ωB97M-V//r²SCAN+rVV10 run on hydroxylated (101) surface of α-cristobalite SiO2, 4.9 OH nm⁻², all single silanols, reaction O-HfCl3* + glycol → O-HfCl2(OCH2CH2OH)* + HCl (co-reactant's ligand exchange; following O-H* + HfCl4 → O-HfCl3* + HCl; the grafted Hf is bonded to one O and one OH of the surface), 1.63 nm² slab cell (remark: not checked against measurements) finished: adsorption energy before reaction (negative if bound) = -1.57 eV, reaction energy (from the separated reactants to the separated products) = -0.33 eV, reaction energy (from the separated reactants to the separated products, at the best site found) = -0.70 eV, reaction energy (from the separated reactants to the adsorbed products, before desorption) = -0.71 eV, desorption energy of the gaseous product = 0.37 eV
RPBE//r²SCAN+rVV10 run on clean Si(001)-2×1, calculated in a cell of four dimers, reaction SiHCl3(g) → SiHCl2* + Cl* (dissociative adsorption; the two halves go to the two atoms of one dimer) at whichever two nearby dimer atoms give the lowest path (bare Si and bare Si), 1.18 nm² cell (remark: r2SCAN+rVV10 missed its lab check on barriers) finished: activation barrier (from the adsorbed state) = 0.23 eV, transition-state energy (relative to the separated reactants) = 0.38 eV, reverse barrier = 1.90 eV, overall barrier (largest rise from any state to a later one) = 0.38 eV
transition-state theory on optB88-vdW//r²SCAN+rVV10 run on non-crystalline HfO2 with 6.7 surface OH groups per square nanometer, reaction [C6H6N]* + HfCp2Cl2 → Cl* + [C6H6N]Hf(C5H5)2Cl (HfCp2Cl2 = dichlorobis(cyclopentadienyl)hafnium) at a full inhibitor layer of aniline (bound by aniline + OH* → C6H6N* + H2O; 4.2 per nm²), less one molecule per cell,, surface cell area 1.19 nm², p = 10 Pa (remark: not checked against measurements; from a constrained structure, not a true saddle; one patch of a glass that a learned potential made; with estimated vibrations) finished: log10 of the net rate per site in s⁻¹, ignoring competing reactions (150 °C) = -11.9, log10 of the net rate per site in s⁻¹, ignoring competing reactions (250 °C) = -9.7, log10 of the net rate per site in s⁻¹, ignoring competing reactions (350 °C) = -8.2
HSE06 ΔSCF on r²SCAN geometries run on low-density a-InGaZnO4 model with ρ = 4.75 g·cm⁻³, O atom (neighbours Ga at 1.84 Å (which has 4 O), In at 2.12 Å (5 O), In at 2.12 Å (5 O)), quenched, defect-free, sample ID 5 (remark: not checked against measurements; a learned potential made the glass) finished: core-level O 1s binding-energy shift (relative to its element's mean in the defect-free film) = -0.03 eV